Calculated properties

tetragonal gadolinium cobalt boride GdCo₄B₄ (space group P4₂/nmc), +1.2% uniaxial strain along [110] / MACE-MPA-0 (machine-learned potential) / energy relative to the unstrained cell: 1.474 meV/atom / uniaxial stress, positive in tension: 4.053 GPa
trigonal Bi₂SbS₃ (space group P-3m1), at 1.5 GPa / DFT (LDA) / lattice constant a: 4.374 Å / lattice constant c: 8.147 Å / density: 7.824 g/cm³ / mean distance to the nearest neighbour: 2.858 Å / shortest distance from Sb to its first shell of neighbours: 2.841 Å / longest distance from Sb to its first shell of neighbours: 2.841 Å